First-principles data

| compound | symmetry | theory | E<sub>form</sub> [eV atom⁻¹] |
|---|---|---|---|
| FeSbSe | Pmn21 | DFT-r2SCAN | -0.15 |